DFT results

Formula, Space group, Theory, Formation energy [eV/atom]
B2 Ca1 La1 Ni6 Pd2, "P6/mmm, #191", r2SCAN meta-GGA, -0.48
Cu1 Ir1 Rh1 S4, "Imma, #74", r2SCAN meta-GGA, -0.54
Ge4 Mo1 Ti1, "Cmmm, #65", r2SCAN meta-GGA, -0.17
SrSn5Se6, C2/m, r2SCAN+rVV10, -0.74
Pt1 Rh2 Zn4, "I4/mmm, #139", r2SCAN meta-GGA, -0.49
Ag1 Na4 O6 Te1, "C2/c, #15", r2SCAN meta-GGA, -1.46
As1 Cr1 Ge1 O1, "Pmc2_1, #26", r2SCAN meta-GGA, -0.57
In6 Pt1 Sr2, "P-3m1, #164", r2SCAN meta-GGA, -0.53
CsPCl6, R-3m, r2SCAN+rVV10, -1.20
F1 I1 Tl2, "Pnma, #62", r2SCAN+rVV10, -1.30
Cr1 Ir1 Rh2, "Ama2, #40", r2SCAN meta-GGA, -0.16
Co1 Ga1 Zr4, "P4/mcc, #124", r2SCAN meta-GGA, -0.32
Ca3 Si2 Zn1, "Pnma, #62", r2SCAN meta-GGA, -0.49
Pa2 Se7 U2, "Imm2, #44", r2SCAN meta-GGA, -1.65
Au1 S2 Se1 Sn1 Y1, "Cmcm, #63", r2SCAN+rVV10, -1.10
Y3Zr3NbN8, R-3m, r2SCAN meta-GGA, -1.78
Pt2 Sn1 Sr5, "I4/mcm, #140", r2SCAN meta-GGA, -0.79
SrThAs2, R-3m, r2SCAN+rVV10, -1.61
Pt9 Sb1 Si2, "P4/mmm, #123", r2SCAN meta-GGA, -0.23
Ca1 Mg1 Pt4, "F-43m, #216", r2SCAN meta-GGA, -0.81
Y, "Fmm2, #42", r2SCAN meta-GGA, 0.05
Ba1 Pt1 Sb1, "P-6m2, #187", r2SCAN+rVV10, -1.07
KBaCrS4, P21/m, r2SCAN+rVV10, -1.36
Cl6 Cs1 Ho1 Mn1, "P312, #149", r2SCAN+U+rVV10, -2.24